Simulation summary

Sr2YMn2GaO7 [Ima2] was studied in r2SCAN+U, where its largest sphere-integrated spin magnetic moment equals 4.01 μB and its energy of the lowest competing magnetic order relative to the lowest altermagnetic order equals -1.0 meV per magnetic atom.
Co3PaO6 [P-1] was studied in r2SCAN+U shifted to the HSE06 gap, where its static index of refraction (electronic only) equals 2.02, its ε_∞ equals 4.06, its real part of the complex refractive index at 589 nm equals 2.13, its long-wavelength birefringence equals 0.251, its birefringence at a wavelength of 589 nm equals 0.372 and its E_onset (direct absorption, α = 1/μm) equals 2.63 eV.
Within r²SCAN, CaMg2ZnF8 [Cmmm] is found to have a formation energy from the elements of -3.58 eV/atom.
Within r²SCAN, CaY15O24 [C2] is found to have an incompressibility K of 143 GPa.
Within r²SCAN, CaY2Ni9 [R-3m] is found to have a first-neighbor distance r(Ni–Ni) of 2.41 angstrom, a nearest-neighbour Y–Ni distance of 2.82 angstrom and a nearest-neighbour Ca–Ni distance of 2.86 angstrom.
Within HSE, Rb3Li2VF9 [C2/m] is found to have a calculated VBM–CBM gap of 3.35 eV.
Within r²SCAN, Co22B6Sb [Fm-3m] is found to have a rigidity modulus of 106 GPa, a Young modulus of 277 GPa, a Poisson's ratio (μ) of 0.30, a crystallographic density D_x of 8.58 g/cm3, an incompressibility K of 232 GPa and a universal elastic anisotropy index of 0.13.
Within r2SCAN+rVV10, Ba3BiP [Pnma] is found to have a mean Bader basin volume V_Bader of Ba of 33.9 Å3, a mean Bader basin volume V_Bader of Bi of 70.5 Å3 and a mean Bader basin volume V_Bader of P of 43.7 Å3.
Hf6SnSb2 [P-62m] was studied in r²SCAN, where its 5d orbital population per Hf atom (occupied states) equals 3.2, its E_F-referenced center of mass of the occupied Hf 5d partial DOS equals -2.22 eV, its 5s orbital population per Sn atom (occupied states) equals 1.2, its E_F-referenced center of mass of the occupied Sn 5s partial DOS equals -8.89 eV, its 5p orbital population per Sn atom (occupied states) equals 3.0 and its E_F-referenced center of mass of the occupied Sn 5p partial DOS equals -3.58 eV.
KFe(HPO3)2 [P63mc] was studied in r2SCAN+U, where its 3p orbital population per K atom (occupied states) equals 6.0, its centroid of the occupied K 3p PDOS (E_VBM = 0) equals -11.39 eV, its 3d orbital population per Fe atom (occupied states) equals 5.6, its centroid of the occupied Fe 3d PDOS (E_VBM = 0) equals -5.92 eV, its 1s orbital population per H atom (occupied states) equals 1.0 and its centroid of the occupied H 1s PDOS (E_VBM = 0) equals -3.96 eV.
Within r²SCAN, ZrPdCu2 [Cmcm] is found to have a resistivity–mean free path product along the worst axis of 29.9 ×10⁻¹⁶ Ω m².
Ti2Rh5Al [Pbam] was studied in r²SCAN, where its bare conduction-electron plasma energy E_p equals 3.00 eV, its lowest of the three principal unscreened plasma energies equals 2.15 eV, its lowest plasmon energy equals 21.06 eV, its total solar absorptance of an opaque surface equals 41 %, its luminous transmittance T_lum for a 10 nm thin film equals 11 % and its width of the hyperbolic frequency range equals 0.00 eV.
KAl3Si3O10(OH)2 [Cc] was studied in r2SCAN shifted to the HSE06 gap, where its static index of refraction (electronic only) equals 1.56, its ε_∞ equals 2.45, its real part of the complex refractive index at 589 nm equals 1.57, its long-wavelength birefringence equals 0.009, its birefringence at a wavelength of 589 nm equals 0.010 and its Abbe no. equals 85. Measurements on KAl3Si3O10(OH)2 (muscovite, C2/c) find a refractive index of 1.6 (at 589 nm, single value). Measurements on KAl3Si3O10(OH)2 (muscovite, C2/c) find a size of the birefringence of 0.035 (single crystal, at 589 nm).
C4H4N6O5 [P21/c] was studied in r2SCAN+rVV10, where its nearest-neighbour H–N distance equals 1.01 angstrom, its nearest-neighbour O–N distance equals 1.22 angstrom and its nearest-neighbour C–N distance equals 1.31 angstrom.
Ag2AuAl [P4/nmm] was studied in r²SCAN, where its abs. cross section per particle volume (small sphere in water, 400–700 nm) equals 17 μm²/μm³ and its abs. cross section per particle volume (small sphere in water, 700–1350 nm) equals 2.9 μm²/μm³.
NaBaGaSe3 [Pnma] was studied in r2SCAN+rVV10, where its energy separation ΔE to the next valence band equals 0.00 eV.
EuPdAt4O12 [C2] was studied in r²SCAN, where its formation energy from the elements equals -0.75 eV/atom.
Within r²SCAN, TiTaMoCo [F-43m] is found to have a formation energy from the elements of -0.21 eV/atom.
Within r2SCAN + SOC, MnRh4Ga5 [P4/mmm] is found to have an anisotropy constant K of 0.77 MJ/m³, an anisotropy energy E_ani of 0.65 meV per magnetic atom, an anisotropy field B_a of 8.0 T, a dimensionless magnetic hardness (κ) of 4.08, a theoretical (BH)_max of 12 kJ/m³ and a spin contribution to the magnetization of 0.24 T.
Within r²SCAN, CaCuScTe2S [Cmcm] is found to have an effective mass of electrons of 0.57 m_e.
Ca2Ni2Zn [C2/c] was studied in r²SCAN, where its electric field gradient V_zz at Ca equals 3.17 ×10²¹ V/m², its η_Q(Ca) equals 0.59, its magnitude of the Ca quadrupole coupling constant equals 3.13 MHz, its frequency of the uppermost Ca NQR line equals 0.646 MHz, its electric field gradient V_zz at Ni equals -3.31 ×10²¹ V/m² and its η_Q(Ni) equals 0.59.
Within r²SCAN, HfCu6Zn5 [Cmmm] is found to have a plasma energy of 4.85 eV, a root-mean-square Fermi velocity of 7.02 ×10⁵ m/s, a bulk resistivity × electron mean free path of 15.8 ×10⁻¹⁶ Ω m², a lowest Drude plasma frequency of 3.70 eV, a largest principal value of ω_p of 5.76 eV and a resistivity–mean free path product along the best axis of 10.8 ×10⁻¹⁶ Ω m².
Within r²SCAN, Ni3Bi2 [Ibam] is found to have a 3d orbital population per Ni atom (occupied states) of 8.9, an E_F-referenced center of mass of the occupied Ni 3d partial DOS of -1.77 eV, a 6s orbital population per Bi atom (occupied states) of 1.9, an E_F-referenced center of mass of the occupied Bi 6s partial DOS of -10.96 eV, a 6p orbital population per Bi atom (occupied states) of 3.3 and an E_F-referenced center of mass of the occupied Bi 6p partial DOS of -3.10 eV.
TaW [Pm-3m] was studied in r²SCAN, where its mean Bader basin volume V_Bader of Ta equals 14.7 Å3 and its mean Bader basin volume V_Bader of W equals 18.9 Å3.
Fe2(C2O4)(HPO4)2·4H2O [P21/c] was studied in HSE, where its size of the largest magnetic moment inside any iron atomic sphere equals 4.05 μB.
VW2Al [P42/mmc] was studied in r²SCAN, where its mean Bader basin volume V_Bader of V equals 11.7 Å3, its mean Bader basin volume V_Bader of W equals 20.0 Å3 and its mean Bader basin volume V_Bader of Al equals 7.7 Å3.
Within r²SCAN, CuMg14ZnO16 [Pmmm] is found to have a bulk modulus divided by modulus of rigidity of 1.38, a longitudinal elastic wave velocity (v_l) of 9.07 km/s, a shear wave velocity of 5.50 km/s, an average sound velocity of 6.08 km/s, a Θ_D of 860 K and a minimum lattice thermal conductivity κ_min of 2.5 W/m·K.
RaThBi2 [R-3m] was studied in r2SCAN+rVV10, where its energy above the hull (EAH) equals 0.0 meV atom⁻¹, its E_coh per atom equals 4.25 eV/atom, its crystallographic density D_x equals 8.93 g/cm3 and its formation energy with SOC equals -0.968 eV/atom.
Within r²SCAN, Sc2Hf2Ag [I4/mmm] is found to have a bare conduction-electron plasma energy E_p of 3.30 eV, a lowest of the three principal unscreened plasma energies of 2.70 eV, a lowest plasmon energy of 7.66 eV, a plasmonic quality factor −ε_1/ε_2 at 633 nm of 0.42, a total solar absorptance of an opaque surface of 40 % and a luminous transmittance T_lum for a 10 nm thin film of 35 %.
Within r²SCAN, SrNi2Cu3 [P6/mmm] is found to have a density of states at the Fermi energy of 0.44 per eV per atom.
Ag3In2Ga5 [C2/c] was studied in r²SCAN, where its mean atomic volume equals 19.6 Å^3/atom.
Within r²SCAN, HfPt5Sb [P4/mmm] is found to have a C11 of 264 GPa, a C12 of 177 GPa, a C13 of 150 GPa, a C33 of 275 GPa, a C44 of 40.6 GPa and a C66 of 110 GPa.